{"formula": "intermetallic Co₂Pt₅Ni₃", "sg": "C2/m, no. 12", "xc": "OFR2", "calculated band-gap energy [eV]": 0.00}
{"formula": "RuCuAl4", "case": "(100) film, about 12 Å thick, with Ni for the outermost Al", "xc": "HSE06", "calculated band-gap energy [eV]": 0.00}